* W2Mn3Si (P63/mmc): DFT-r2SCAN W 5d orbital occupancy per atom 5.0, band center ε_5d − EF of occupied W states -2.84 eV, Mn 3d orbital occupancy per atom 5.9, band center ε_3d − EF of occupied Mn states -2.28 eV, Si 3p orbital occupancy per atom 3.1, band center ε_3p − EF of occupied Si states -4.58 eV
* W2MoAl4Ge2 (C2): DFT-r2SCAN W 5d projected DOS at the Fermi level (states/eV per W atom) 0.64, Mo 4d projected DOS at the Fermi level (states/eV per Mo atom) 0.73, Al 3p projected DOS at the Fermi level (states/eV per Al atom) 0.077, Ge 4s projected DOS at the Fermi level (states/eV per Ge atom) 0.014, Ge 4p projected DOS at the Fermi level (states/eV per Ge atom) 0.056
* Cs4NpPu3Se8 (R-3m): r2SCAN+rVV10 mean Cs Bader volume 38.0 Å^3, mean Np Bader volume 22.6 Å^3, mean Pu Bader volume 22.2 Å^3, mean Se Bader volume 37.3 Å^3
* La3Al9Ge2 (Immm): DFT-r2SCAN reflectivity for light of wavelength 450 nm 65 %, reflectivity for light of wavelength 550 nm 64 %, reflectivity for light of wavelength 633 nm 66 %, reflectivity for light of wavelength 650 nm 66 %